First-principles data

Within optB86b-vdW on r²SCAN geometries, dissolved In in WSi2 (I4/mmm) (rich limits set by the pure elements or spontaneous vacancies, ignoring other compounds) (remark: not checked against measurements; may not be converged with the cell's size; a lower, disordered structure isn't counted; this route is in doubt) is found to have a W-rich equilibrium activation enthalpy of interstitial diffusion, with its most stable site as the zero of energy of 8.07 eV and a Si-rich equilibrium activation enthalpy of interstitial diffusion, with its most stable site as the zero of energy of 7.60 eV.